Computed values

Task: estimate the PBE0-D3(BJ)//ωB97X-D3(BJ) result for the gas-phase ion-pair formation e⁻ + BrNO → NO⁺ + Br⁻ + e⁻ (remark: not checked against measurements).
Answer: thermochemical threshold energy at 0 K 7.55 eV